Compound	Space group	System	Functional	Remark	Result
surface reaction CF3C(O)O_ads → CF3CO_ads + O_ads on single-crystal Ir(211)	-	-	harmonic transition-state theory on optB88-vdW//rev-vdW-DF2	the same calculation in rev-vdW-DF2 missed its lab check on barriers	base-10 logarithm of the forward reaction rate constant in s⁻¹ at 200 °C 0.4; base-10 logarithm of the forward reaction rate constant in s⁻¹ at 300 °C 2.5; base-10 logarithm of the forward reaction rate constant in s⁻¹ at 400 °C 4.0; log10 kb (s⁻¹ per site, unit coverages) at 300 °C 0.4
Σ37 (43-70)[0001] symmetric tilt grain boundary in hcp Ru	-	-	r²SCAN + Landauer transport	this method missed its lab check; may depend on the cell's size; the boundary changed form in its last relaxation	AR 0.303 fΩ m²; electron reflection coefficient R (mean) 30.9 %; Landauer G/A 1.020 ×10¹⁵ S/m²
Rh thermal ALD on Rh(111) with Rh(C2H4)2(acac) as precursor, O2 as first co-reactant and CH3OH as second co-reactant	-	doses: 10 Pa for 2 s then 100 Pa for 10 s then 100 Pa for 10 s, with 5 s purges, acac: acetylacetonate	a mean-field microkinetic model on r²SCAN+rVV10//rev-vdW-DF2 (worse than guessing on published processes)	this model missed its lab check; depends on steps whose barriers are unknown; the model has no sink for the precursor's carbon, so any that stays limits growth; the slab's lower magnetic state isn't used	minimum ALD-window substrate temperature (50–400 °C scanned) 225 °C
amorphous InGaZnO4 (cooled at 3 K/ps)	-	Ga atom (neighbours O at 1.79, 1.84 and 1.86 Å; nearest metal Ga at 3.03 Å; 2.0 Å from the defect) at an O vacancy (charge +1; the missing O was bonded to 1 In and 2 Ga; nearest metals Ga at 1.8 Å, Ga at 2.0 Å, In at 2.5 Å, In at 3.2 Å and Ga at 3.7 Å)	r2SCAN	a learned potential made the glass; this form is never the stable one in HSE06	s-channel spin population in the atom's projector augmented-wave sphere 0.029 electrons; p-orbital spin population in the atom's PAW sphere 0.056 electrons; local d spin magnetization in the PAW sphere 0.010 electrons
gaseous RuH2F2	-	name: difluorodihydridoruthenium	binary-encounter-Bethe (BEB) theory on Hartree-Fock orbitals with an ωB97M-V threshold	not checked against measurements; Hartree-Fock's electronic state may differ from DFT's	peak electron-impact total ionization cross section (TICS) 6.90 Å²; electron energy at the ionization cross section maximum 104 eV
In2O3 (Ia-3) with Zr on 6.25% of the In sites (1.9×10²¹ cm⁻³)	-	periodic array of neutral dopants, site beside 6 O, at the undoped r2SCAN lattice, site symmetry 2, no spin-orbit coupling	TASK on r²SCAN geometries	the same calculation in HSE06 missed its lab check; another form is close in energy, and other methods may prefer it	theoretical band gap change of the undoped host at the same electron concentration in a jellium background -0.098 eV; shift of the absorption edge to higher energy in the dopant-free host with the same number of extra electrons in jellium 1.543 eV; optical effective mass for the same electron doping modelled by a uniform neutralising background instead of dopants 0.458 m0; bare free-carrier plasmon energy of the impurity-free host with the same number of added electrons in jellium 2.40 eV
SiOCH model surface of methylated a-SiO2 (2.8 Si-CH3/nm², 1.4 OH/nm²)	-	reaction O-[C3H9Si]* + Si2Cl6 → O-Si(SiCl3)Cl2* + [C3H9Si]Cl at a full inhibitor layer of (dimethylamino)trimethylsilane (bound by SiMe3(NMe2) + H* → SiC3H9* + C2H7N; 0.7 per nm²), at a gas pressure of 10 Pa, in a 1.45 nm² simulation cell	transition-state theory on optB88-vdW//r²SCAN+rVV10	not checked against measurements; an unconfirmed saddle; one patch of a glass that a learned potential made; the slab may have a lower form; with estimated vibrations	log10 k_fwd (k_fwd in s⁻¹, adsorbed reactant) at 400 °C -6.1
β-Si3N4(0001) with 6.0 NH2 and 6.0 NH per nm²	-	etch step (*N)2SiF2 + MeOH(g) → (*N)SiF2(OCH3) + *NH (MeOH breaking the Si-N back bond; once the site has reacted with 1 HF; the site also has a dative bond to *NH2), 1.50 nm² cell	r²SCAN+rVV10	-	Si-O distance at the transition state (a bond that the reaction forms) 1.75 Å; N-H distance at the transition state (a bond that the reaction forms) 1.70 Å; scissile O–H bond length in the transition structure 1.06 Å; scissile Si–N bond length in the transition structure 3.00 Å; lower bound for the imaginary wavenumber at the transition state 444 cm-1
Ag on Pd's site beside a vacancy of Se in free-standing monolayer PdSe2 (pentagonal)	-	-	HSE06	a charge is only barely stable	thermodynamically stable charge state with the Fermi level at mid-gap 0.00 e; highest thermodynamically stable charge state 1 e; most negative thermodynamically stable charge -1 e
a-TiO2 (4.1 OH/nm²) bearing O-MoCl4* from O-H* + MoCl5 → O-MoCl4* + HCl	-	reaction MoCl4* + H2 → MoHCl3* + HCl, 1.46 nm² supercell	r²SCAN+rVV10	not checked against measurements; one patch of a glass that a learned potential made	activation energy from the adsorbed state 1.22 eV; energy of the transition state with respect to the separated reactants 1.10 eV; reaction energy with the products still adsorbed, referenced to the separated reactants 0.98 eV; ΔE_rxn (separated reactants → separated products) 1.55 eV; ΔE_rxn (separated reactants → separated products, surface annealed) 1.15 eV; E_des of the gaseous product 0.57 eV
the gas-phase dissociation Si(CH2tBu)(OMe)3 → Si(OMe)3 + CH2tBu	-	-	B2GP-PLYP-D3(BJ)//ωB97X-D3(BJ)	not checked against measurements	ΔE_diss(0 K) 3.96 eV
monoclinic HfO2	P21/c	Pd on Hf's site, net spin 1 μB at charge +1 and 0 μB at charge 0	r²SCAN + one-dimensional multiphonon theory with HSE06 coupling	one charge would lose its carrier to a band; the host also self-traps holes; from an extrapolated curve; such values missed their lab check badly, and real capture can be far faster	direct multiphonon hole capture cross-section at room temperature, charge state 0 2.2e-18 cm²